tetragonal Ba₂ZrTiO₆ (space group P4/mmm, #123), +1.2% shear strain between [100] and [001] / PBE (remark: doubtful) / electron band mass 0.67 m_e
monoclinic Cd₂Zn₆S₆TeSe (space group Pm, #6), +1% biaxial strain in the (100) plane / PBEsol / electron band mass 0.13 m_e